First-principles data

TaAs in I41md, no. 109, unsupported 1.17-nm-thick nanosheet with (001) faces, made, 8 atomic planes, different top and bottom terminations (top: Ta), ordered array of 8.4 O adatoms per nm² on the upper surface, at 300 K, current flow in the better-conducting in-plane ⟨100⟩ direction | RPBE on rescaled r²SCAN geometries (remark: not checked against measurements; for the clean film: a lower magnetic state may have been missed) | ballistic conductance ratio G/G_clean (same crystallographic direction): 1.14